First-principles data

Compound, Space group, Case, Method, Remark, Formation energy with Fermi level in mid gap [eV]
AgAlP2S6, Fdd2, "Se on S's site, site 16b at 0.02 0.24 0.5, in the growth that favours it most", r2SCAN with HSE06 band edges, further charges may be stable, 0.04